[r2SCAN meta-GGA] amorphous InGaZnO4 cooled from the melt at 3 K/ps, O atom (bonded to 1 In, 1 Ga and 1 Zn; 2.59 Å from the defect) at interstitial H (charge -1; as a hydroxyl; nearest metals Ga at 2.4 Å, In at 2.5 Å, Zn at 2.6 Å, In at 2.6 Å and Ga at 3.5 Å) (remark: not checked against measurements; a learned potential made the glass; metals trap two of the electrons, and in HSE06 such forms are almost never as stable as charge +1; includes a lasting rearrangement of the glass; without the cell's charged background, about 0.2 eV higher per unit of positive charge; with the core hole its sign may differ): initial-state O 1s binding-energy shift (relative to its element's mean in the defect-free film) = -0.16 eV, initial-state O 1s binding-energy shift (relative to the same atom without the defect) = 0.27 eV